Calculations on La4CuAg2In [R-3m] with r²SCAN yield a volume of 27.6 Å³/atom. With GGA-PBEsol, we obtain for SrEu4Ag5 [P4/mmm] (using the SrCa4Ag5 cell parameters) a magnetic moment of 2.84 μB/atom. With MACE-MPA-0 (machine-learned potential), we obtain for Rb3NbTe4 [I-43m] a lowest optical phonon at the zone centre (negative if imaginary) of 35.69 cm⁻¹. Calculations on Ir2CuAl [P4/mmm] with vdW-DF-C09 yield an elastic constant C13 of 209.8 GPa, an elastic constant C33 of 360.1 GPa, an elastic constant C44 of 164.9 GPa, a Poisson's ratio (Hill average) of 0.309, a longitudinal speed of sound in a polycrystal of 5.236 km/s and a transverse speed of sound in a polycrystal of 2.751 km/s.